r²SCAN run on InTi (P4/mmm, tetragonal) finished: lowest optical phonon at the zone centre (negative if imaginary) = 170.9 cm⁻¹
PBEsol run on GaBP2 (R3m) finished: lowest optical phonon at the zone centre (negative if imaginary) = 122.8 cm⁻¹
CHGNet 0.3.0 (machine-learned potential) run on CoCdO2 (P4/mmm, tetragonal) (remark: not the ground state) finished: lowest optical phonon at the zone centre (negative if imaginary) = -227.9 cm⁻¹
LDA run on AlPO4 (I-4), -1.5% biaxial strain in the (001) plane finished: lowest optical phonon at the zone centre (negative if imaginary) = 146.9 cm⁻¹
PET-MAD-S 1.6 (machine-learned potential) run on Cd2SnPb2Se5 (R3m, rhombohedral) finished: lowest optical phonon at the zone centre (negative if imaginary) = 32.77 cm⁻¹
PBEsol run on CdZnS2 (P3m1), -2.4% uniaxial strain along [0001] finished: lowest optical phonon at the zone centre (negative if imaginary) = 51.25 cm⁻¹, mean electronic relative permittivity = 6.153
PET-OMAD-S (machine-learned potential) run on Hf2Ti2C3N (R3m) finished: lowest optical phonon at the zone centre (negative if imaginary) = 110.6 cm⁻¹
PBEsol run on perovskite ZrBaS3 (Pnma, orthorhombic), (100) biaxial strain, ε = +3% finished: lowest optical phonon at the zone centre (negative if imaginary) = 43.14 cm⁻¹
PBE run on ZnAl (R-3m), +3% biaxial strain in the (0001) plane, other dimensions held finished: lowest optical phonon at the zone centre (negative if imaginary) = 109.4 cm⁻¹
PET-MAD-S 1.6 (machine-learned potential) run on Sn2MgPb2Te5 (P4mm, tetragonal) finished: lowest optical phonon at the zone centre (negative if imaginary) = -41.66 cm⁻¹
PBEsol run on AlNaH4 (I4_1/a, tetragonal) finished: lowest optical phonon at the zone centre (negative if imaginary) = 123.8 cm⁻¹
rev-vdW-DF2 run on ordered Sn0.5Ge0.5O (P4/nmm, tetragonal) (remark: doubtful: two programs disagree under rev-vdW-DF2) finished: lowest optical phonon at the zone centre (negative if imaginary) = 31.57 cm⁻¹
LDA run on ordered SnZr0.5Ti0.5O2S (I4mm, tetragonal) finished: lowest optical phonon at the zone centre (negative if imaginary) = 66.48 cm⁻¹
r²SCAN run on CsCl-type AlRu, (001) biaxial strain, ε = +2.4% finished: lowest optical phonon at the zone centre (negative if imaginary) = 302.7 cm⁻¹
PBEsol run on Sr2NCl (R-3m), -2% biaxial strain in the (0001) plane finished: lowest optical phonon at the zone centre (negative if imaginary) = 112.2 cm⁻¹, mean electronic relative permittivity = 4.866, long-wavelength refractive index (mean over directions) = 2.206
PBE run on SnAlLa6 (P4/mmm, tetragonal) finished: lowest optical phonon at the zone centre (negative if imaginary) = 51.61 cm⁻¹
PET-MAD-S 1.6 (machine-learned potential) run on Cd9ScLu2 (P-3m1, trigonal) finished: lowest optical phonon at the zone centre (negative if imaginary) = 41.78 cm⁻¹
PET-MAD-S 1.6 (machine-learned potential) run on CuGaRbAs2 (P-4m2, tetragonal) finished: lowest optical phonon at the zone centre (negative if imaginary) = 23.10 cm⁻¹
PBE run on Hf3Ge2 (P6_3/mmc, hexagonal) finished: lowest optical phonon at the zone centre (negative if imaginary) = -31.15 cm⁻¹
MACE-MPA-0+D3(BJ) (machine-learned potential) run on HfZnO3 (R3c, rhombohedral) finished: lowest optical phonon at the zone centre (negative if imaginary) = 41.02 cm⁻¹
r²SCAN run on L12 AgCu3 (Pm-3m, cubic), (001) biaxial strain, ε = +1% finished: lowest optical phonon at the zone centre (negative if imaginary) = 128.5 cm⁻¹
MACE-MPA-0 (machine-learned potential) run on ordered Li3SCl0.5I0.5 (P4/mmm, tetragonal) finished: lowest optical phonon at the zone centre (negative if imaginary) = -150.5 cm⁻¹
PBEsol run on InGaPAs (P3m1), +2.25% uniaxial strain along [0001], other dimensions held finished: lowest optical phonon at the zone centre (negative if imaginary) = 54.89 cm⁻¹
PBEsol run on InGaSe2, sheet finished: lowest optical phonon at the zone centre (negative if imaginary) = 44.54 cm⁻¹